First-principles data

## α-cristobalite SiO2(101) with 4.9 single silanols per nm², band of the antisymmetric Hf-Cl stretch of Cl bonded to Hf (one mode per cell) at the reacting site before the step O-HfCl3* + H2S → O-HfCl2(SH)* + HCl (earlier: HfCl4 binds at O-H and loses Cl as HCl), 1.6 nm² cell
r2SCAN+rVV10 results
remark: not checked against measurements; less sure, as it couples to atoms that were held
surface-normal component of the infrared intensity per cell: 5.5 km/mol

## acetic acid adsorbed on hydroxylated monoclinic ZrO2(-111), with 4.5 bridging OH per nm², coverage 0.75 per nm², reacted: split into C2H3O2 (on Zr) and H (on O), 1 O-H bond opened
HSE06-D3//r2SCAN+rVV10 results
remark: not checked against measurements; other products may be lower
adsorption energy with surface reaction, referenced to the gas-phase molecule (exothermic negative): -1.82 eV

## diamond cubic silicon, H interstitial next to a substitutional Ga dopant, charge 0, atom: Si with 1 H at 1.51 Å and 3 Si at 2.33 to 2.34 Å, 1.5 Å from the defect
r2SCAN ΔSCF results
remark: such values missed their lab check; one k-point can split like atoms by about 0.3 eV; the frozen core may make Si's shifts 10 to 20% too large
initial-state contribution to the Si 2p core-level shift relative to the perfect crystal: 0.29 eV
screening contribution to the Si 2p binding-energy shift with respect to the pristine crystal: 0.07 eV

## amorphous Si3N4 with 4.3 NH2 and 4.3 NH per nm², I atom (bonded to Si of the surface; accepting an H bond from N) of reacted HfI4 (split into HfI3 (on N) and I (on Si)), coverage 0.86 per nm²
PBEsol ΔSCF on r2SCAN+rVV10 geometries results
remark: its lab check passed, but had no case like this; one small patch, and a learned potential made the glass; the surface is metastable, as it has a lower form; other products may be lower
I 3d5/2 XPS binding energy referred to the vacuum level of the surface before adsorption and calibrated to a single measured peak: 623.63 eV